Calculated properties

When decomposition of chemisorbed OH into hydrogen and oxygen adatoms on Ir(211) pre-covered with 9.1 oxygen atoms per nm² (supercell area of 1.09 nm²) is calculated with RPBE//rev-vdW-DF2 (remark: not checked against measurements; the layer rearranges into a higher form than its reference, and a lower one may exist; the layer rearranges into a lower form than its reference; the layer has a lower arrangement that the search missed; the search may have missed a lower arrangement of the layer), the reaction energy E_rxn, non-interacting separate adsorbates is 0.78 eV.
We ran r2SCAN+rVV10//rev-vdW-DF2 on CHCCHCHCHC* dissociation into CCHCHCHC* and CH* on Pt(111) (remark: not checked against measurements) and found that its reaction energy E_rxn, non-interacting separate adsorbates is -0.69 eV.
We ran optB88-vdW//rev-vdW-DF2 on adsorbed Ru(chd)(CO)3 → adsorbed Ru(cyclo[CH2CHCHCHCHCH])(CO)3 + adsorbed H on Ru(10-15) pre-covered by CO at 5.9 nm⁻² (1.69 nm² cell, chd: 1,3-cyclohexadiene) (remark: this method puts whole depositions too far uphill; an adsorbate's ring lies on the surface, and has nearly left its metal; an adsorbed state may be short-lived) and found that its reaction energy E_rxn, non-interacting separate adsorbates is -0.89 eV.
We ran optB88-vdW//rev-vdW-DF2 on CH3(ads) → CH2(ads) + H(ads) on the Rh(100) surface (remark: not checked against measurements) and found that its reaction energy E_rxn, non-interacting separate adsorbates is -0.08 eV.
When the reaction SiH3N(CH3)2* → SiH2N(CH3)2* + H* on Co/Si-terminated CoSi2(110) is calculated with optB88-vdW//rev-vdW-DF2 (remark: not checked against measurements; an adsorbed state has a lower form, perhaps behind a barrier), the reaction energy E_rxn, non-interacting separate adsorbates is -0.68 eV.
We ran optB88-vdW//rev-vdW-DF2 on the reaction Ni(tmeda)Cl2* + Al(N(CH3)2)2* → Ni(tmeda)Cl* + Al(N(CH3)2)2Cl* on Al-terminated NiAl(100) (tmeda: tetramethylethylenediamine) (remark: this method puts whole depositions too far uphill) and found that its reaction energy E_rxn, non-interacting separate adsorbates is -0.57 eV.
We ran r2SCAN+rVV10 on the etch step (*Si)GeCl3 + *Si-Cl → *Si-*Si + GeCl4(g), where the two that stay were already bonded before the step (GeCl4 leaving, with a neighbour's Cl; once the site has reacted with 2 Cl2) on Si0.5Ge0.5(100)-(2×1) with one Cl per dimer atom (four-coordinate germanium site, initial bond distances 2.17, 2.17 and 2.17 Å to chlorine and 2.52 Å to silicon, 1.22 nm² cell) (remark: not checked against measurements; includes the strain of a crowded layer; one random arrangement of the alloy; the atom is taken from another neighbour than the equation's) and found that its ΔE to separated products, best site found is 0.22 eV.
We ran r2SCAN+rVV10//rev-vdW-DF2 on dissociation of adsorbed SiH3Cl into SiH2Cl* and H* on Si-terminated WSi2(112) (tetragonal phase) bearing 4.8 CH3 per nm² (supercell area of 1.24 nm²) (remark: not checked against measurements; the surface itself rearranges; the layer rearranges into a higher form than its reference, and a lower one may exist) and found that its reaction energy E_rxn, non-interacting separate adsorbates is -0.34 eV.
When the reaction Al(CH3)3* → Al(CH3)2* + CH3* on Al/Rh-terminated RhAl(110) precovered with 7.9 CH3 per nm² (1.01 nm² cell) is calculated with rev-vdW-DF2 (remark: this method puts whole depositions too far uphill; an adsorbed state may be short-lived), the reaction energy E_rxn, non-interacting separate adsorbates is 1.19 eV.
When the reaction Al(N(CH3)2)Br2* → Al(N(CH3)2)Br* + Br* on Al-terminated D023-ZrAl3(110) is calculated with optB88-vdW//rev-vdW-DF2 (remark: this method puts whole depositions too far uphill), the reaction energy E_rxn, non-interacting separate adsorbates is -0.06 eV.
We ran r2SCAN+rVV10//rev-vdW-DF2 on the reaction SiBr3I* → SiBr2I* + Br* on Mo/Si-terminated tetragonal MoSi2(110) (remark: not checked against measurements) and found that its reaction energy E_rxn, non-interacting separate adsorbates is -0.72 eV.
When the reaction CuCl* + Si(CH3)3* → Cu* + SiCl(CH3)3* on Cu(111) is calculated with r2SCAN+rVV10//rev-vdW-DF2 (remark: this method puts whole depositions too far uphill), the reaction energy E_rxn, non-interacting separate adsorbates is 0.48 eV.
When the surface step CCHCHCHCHCC* → CHCHCHC* + CHCC* on aluminum/copper-terminated θ-CuAl2(101) is calculated with rev-vdW-DF2 (remark: not checked against measurements; the surface itself rearranges), the reaction energy E_rxn, non-interacting separate adsorbates is 0.27 eV.
When the etch step SF4(g) → F (on 1 Ge) + SF3 (on 1 O) (SF4 breaking its S-F bond) on bare rutile GeO2(110) slab (cell area 1.07 nm²) is calculated with rev-vdW-DF2//r2SCAN+rVV10 (remark: not checked against measurements; sensitive to the slab's thickness), the product energy relative to the separated reactants is -1.48 eV.
When CHCHCHCHC_ads → CCHCHCHC_ads + H_ads on silicon-terminated Mo5Si3(110) is calculated with RPBE//rev-vdW-DF2 (remark: not checked against measurements), the reaction energy E_rxn, non-interacting separate adsorbates is -0.17 eV.
When the etch step (*Ge)SiF3 + HF(g) + H2O(g) → *GeH + H2O(g) + SiF4(g) (HF breaking the last Si-Ge back bond, with H2O as the proton's relay) on slab of Ge(111) whose top-layer atoms are each capped with one H (cell area 1.25 nm²) is calculated with HSE06-D3(BJ)//r2SCAN+rVV10 (remark: not checked against measurements; other bonds change too), the reaction energy from separated reactants to separated products is -0.87 eV, the final-state energy relative to the separated reactants (products still adsorbed) is -1.31 eV and the E(both gaseous products desorbed) − E(both adsorbed) is 0.44 eV.
We ran r2SCAN+rVV10 on the reaction In-O + HBr → In-Br + H-O of one molecule with one In-O bond in In2O3 glass (for one 2.19 Å bond chosen as representative, with 6 O around the In under attack and 4 In around the leaving O, at 97°, 98° and 99° to the bond) (remark: this method missed its lab check on reaction energies; a learned potential made the glass; other bonds change too; the search is unsure in glasses with a metal; the molecule falls apart with no barrier) and found that its ΔE_r with respect to the isolated gas molecule and the empty glass host (exothermic if < 0) is 1.05 eV.
We ran r2SCAN+rVV10//rev-vdW-DF2 on the reaction TiCpCl3* + SiI3* → TiCpCl2* + SiClI3* on Si-terminated C49-TiSi2(021) (axes a < c < b) (remark: this method puts whole depositions too far uphill; an adsorbed state has a lower form, perhaps behind a barrier; the surface itself rearranges; an adsorbate has partly split) and found that its reaction energy E_rxn, non-interacting separate adsorbates is -0.16 eV.
When the reaction TiCp2* + H* → Ti(Cp)* + CpH* on Si/Ti-terminated Ti5Si3(0001) is calculated with RPBE//rev-vdW-DF2 (remark: this method puts whole depositions too far uphill; the program warned about an electronic state), the reaction energy E_rxn, non-interacting separate adsorbates is 0.51 eV.